First-principles data

Within DFT-r2SCAN, Ba2 Ca8 Mg1 in P4/mmm is found to have a nearest neighbours (Ca–Mg) of 3.49 Å, a nearest neighbours (Ca–Ca) of 3.76 Å and a nearest neighbours (Ba–Ca) of 3.96 Å. C11H11CuN3O8 in P-1 was studied in r²SCAN+rVV10, where its nearest neighbours (Cu–N) equals 1.93 Å. Within DFT-r2SCAN, Mg3 Sn2 Sr1 in C2/m is found to have a nearest neighbours (Mg–Sn) of 2.82 Å and a nearest neighbours (Sr–Sn) of 3.52 Å. Li5Sr2Ag5 in Pmmm was studied in DFT-r2SCAN, where its nearest neighbours (Li–Li) equals 2.76 Å, its nearest neighbours (Li–Ag) equals 2.77 Å and its nearest neighbours (Sr–Ag) equals 3.29 Å.